According to DFT (LDA), Cd substituting for In in ZrNi4In (F-43m) (1 in 4) (remark: doubtful: it includes the strain energy of another functional's geometry) has an energy of substitution of 0.16 eV.
At the DFT-HSE06 level, C substituting for N (next to 3 In and 3 Sc) in ScInN2 (C2/c) (1 in 16) (remark: doubtful: it includes the strain energy of another functional's geometry) shows an energy of substitution of 3.73 eV.
At the SOGGA level, zirconium-site hafnium in cubic ZrPdNiSn (F-43m) (1 out of 8) (remark: doubtful: it includes the strain energy of another functional's geometry) shows an energy of substitution of 0.06 eV.
According to DFT-r2SCAN, tungsten-site antimony (site 2 of 3) in orthorhombic TaW3N4 (Pmm2) (1 out of 12) (remark: doubtful) has an energy of substitution of 3.40 eV.
At the DFT (LDA) level, O substituting for N (site 4 of 5) in Hf8CN5 (P1) (1 in 10) (remark: doubtful: it includes the strain energy of another functional's geometry) shows an energy of substitution of -1.19 eV.
According to rev-vdW-DF2, germanium-site indium in tetragonal Sr2Pt3Al4Ge (P-4m2) (1 out of 4) (remark: doubtful: it includes the strain energy of another functional's geometry) has an energy of substitution of 0.31 eV.
At the AM05 level, In substituting for Zn (site 2 of 4) in Hg3Zn4Te7 (P1) (1 in 8) (remark: doubtful: it includes the strain energy of another functional's geometry) shows an energy of substitution of 0.72 eV.
At the SOGGA level, magnesium-site aluminum in trigonal MgYIn (P31m) (1 out of 9) (remark: doubtful: it includes the strain energy of another functional's geometry) shows an energy of substitution of 0.18 eV.